Computed values

Calculations on BaLu₂S₄ [Fd-3m, no. 227] with DFT-PBEsol yield a reciprocal of the direction-averaged inverse hole effective mass of 0.818 m0, a C11 of 58.55 GPa, a C12 of 58.78 GPa and a C44 of 18.66 GPa.
With DFT-PBEsol, we obtain for CoCu₂ [C2/m, no. 12] a frequency of the lowest Γ-point optical mode (negative values denote imaginary frequencies) of 149.9 cm-1.
With DFT-PBEsol, we obtain for WCu4Al [Cmmm] a ΔEf of 0.12 eV per atom.
With PET-OMat-S (machine-learned potential), we obtain for CaSnSSe [Pmm2, no. 25] a frequency of the lowest Γ-point optical mode (negative values denote imaginary frequencies) of 51.11 cm-1.
Calculations on In₃GaP₂Sb₂ [R3m, no. 160] ((0001) in-plane biaxial strain of +3.6%) with DFT-r2SCAN (remark: without LO-TO splitting) yield a highest optical phonon frequency at Γ of 333 cm-1.
Calculations on CaPdAl₆ [P4/mmm, no. 123] ((001) in-plane biaxial strain of -0.8%) with DFT-PBEsol yield a volume per atom of 18.9 Å³ per atom.
With DFT-r2SCAN, we obtain for Cs₂TaOBr₅ [I4mm, no. 107] a reciprocal of the direction-averaged inverse hole effective mass of 1.316 m0 and a maximum zone-centre vibrational frequency of the computational cell of 936.8 cm-1.
Calculations on Si4GeSn3 [R3m] (+2% biaxial strain in the (0001) plane) with PET-OMAD-S (machine-learned potential) yield an energy difference ΔE with respect to the unstrained lattice of 6.446 meV atom⁻¹ and a mean in-plane stress σ∥ (positive = tensile) of 2.010 GPa.